## Heusler Co2FeSn (space group #225)
PBEsol+DMFT at 600 K with a fixed double counting, paramagnetic results
PM-state E_gap (DMFT): 0.0 eV
largest equal-time local moment ⟨m_z²⟩^(1/2) from dynamical mean-field theory (DMFT): 2.81 μ_B
largest dynamically screened local magnetic moment along a single axis in the paramagnetic phase (DMFT): 2.64 μ_B

## andalusite (Al2SiO5)
DFT (r2SCAN) results
calculated density: 3.15 g/cm³
E_compound − E_competing phases: -4 meV/atom
cohesive energy Ec: 6.46 eV per atom
lab value: density 3.14 g/cm³ (andalusite, 293 K)

## Ba1 Li2 Si1 Te4 (space group #121), (110) surface plane
DFT (r2SCAN) results
surface energy σ: 0.34 J m-2

## Fe1 S6 Ti3 (space group #163)
DFT (r2SCAN) results
atomic volume: 18.0 Å³ per atom

## half-Heusler ZrIrAs
HSE06, with r2SCAN's spin-orbit correction results
calculated absorber band gap in the cell: 0.87 eV

## NaAu3O4 (space group C2/m)
DFT (r2SCAN) results
modulus of rigidity: 20 GPa
modulus of elasticity: 53 GPa

## NaTa3N5 (space group Cmcm), (010) surface
DFT (r2SCAN) results
surface energy σ: 1.04 J m-2

## Ni1 O11 P4 (space group #14)
r2SCAN+U+rVV10 results
modulus of rigidity: 34 GPa
modulus of elasticity: 78 GPa

## Ag2 Mg1 Se4 Sn1 (space group #121)
r2SCAN+rVV10 results
modulus of rigidity: 12 GPa
modulus of elasticity: 33 GPa

## Mg2 Ni7 (space group #12)
PBEsol+DMFT at 600 K with a fixed double counting results
magnetic-ion share of the DMFT DOS at the gap edge where that share is smaller (0 if gapless or if a wide band sets the gap): 0.00 %

## P1 Tc3 (space group #121)
DFT (r2SCAN) results
atomic volume: 13.6 Å³ per atom

## C1 Cs1 F3 O1 (space group #14)
diffusion Monte Carlo on cohesion (with LDA's fixed nodes, against r2SCAN) results
DMC correction to E_coh: -0.07 eV per atom